First-principles data

compound, space group, theory, net magnetization [μB per atom]
triclinic MnSb2F12, "P-1, triclinic", r2SCAN+rVV10, 0.33